When a (11-20)-oriented slab of potassium iridium sulfide KIrS$_{2}$ (thickness ≈ 11 Å, indices referred to the ordered cell, Cs substituted for the outermost K) is calculated with PBEsol, the ⟨d$_{NN}$⟩ is 2.519 Å, the thickness between the outermost atoms is 11.46 Å and the nearest-neighbour separation between a substitutional atom and the host film is 3.305 Å. When the (100) surface of YFeCrSi2 in I-4m2 (7.7 Å film) is calculated with PBEsol, the ⟨d$_{NN}$⟩ is 2.436 Å, the z$_{max}$ − z$_{min}$ of the slab's atomic positions is 5.900 Å and the minimum interatomic distance is 2.285 Å. We ran r2SCAN on the (11-20) surface of HfTaSi2C4 in P3m1 (4.9 Å film) and found that its ⟨d$_{NN}$⟩ is 1.920 Å, its z$_{max}$ − z$_{min}$ of the slab's atomic positions is 3.601 Å and its minimum interatomic distance is 1.809 Å. We ran HSE06 on the (010) Ag$_{2}$HgGeSSe$_{3}$ surface in Cm, no. 8 (d$_{slab}$ = 12.4 Å) and found that its ⟨d$_{NN}$⟩ is 2.404 Å, its z$_{max}$ − z$_{min}$ of the slab's atomic positions is 12.41 Å and its minimum interatomic distance is 2.237 Å. When a (001)-oriented slab of HfCoAl$_{2}$ intermetallic (thickness ≈ 13 Å, indices referred to the ordered cell, Ga substituted for the outermost Al) is calculated with PBEsol, the ⟨d$_{NN}$⟩ is 2.458 Å, the thickness between the outermost atoms is 12.31 Å and the nearest-neighbour separation between a substitutional atom and the host film is 2.405 Å. When a (100)-oriented surface of LiInS$_{2}$ (lithium indium disulfide) in Pna2$_{1}$, no. 33 (d$_{slab}$ = 13.8 Å) is calculated with HSE06, the ⟨d$_{NN}$⟩ is 2.394 Å, the z$_{max}$ − z$_{min}$ of the slab's atomic positions is 11.98 Å and the minimum interatomic distance is 2.295 Å. We ran r2SCAN on the (100) surface of CdZn4Se4Te in I-4m2 (8.2 Å film) and found that its ⟨d$_{NN}$⟩ is 2.454 Å, its z$_{max}$ − z$_{min}$ of the slab's atomic positions is 6.854 Å and its minimum interatomic distance is 2.393 Å. When the (110) fergusonite lutetium orthoniobate surface (d$_{slab}$ = 14.0 Å) is calculated with HSE06, the ⟨d$_{NN}$⟩ is 1.929 Å, the z$_{max}$ − z$_{min}$ of the slab's atomic positions is 13.24 Å and the minimum interatomic distance is 1.820 Å.